Computed values

Compound, Symmetry, Case, Functional, Surface energy [J/m2]
tetragonal Hg2Cd3SeS4, #119, (101)-oriented surface, r²SCAN+rVV10, 0.53
L12 HfPt3, #221, (111)-oriented surface, DFT (r2SCAN), 1.93